Calculated properties

Calculations on hydrogen interstitial (H_i) in a-In-Ga-Sn-O with In:Ga:Sn = 4:1:1 with HSE06 (relaxed in HSE06) (remark: a learned potential made the glass; not checked against measurements; the RPA puts such levels lower in energy) yield a standard deviation among samples of the +1/-1 charge-state transition level, taking the energetically most favourable site for each charge and only hydridic H at charge -1 of 0.12 eV.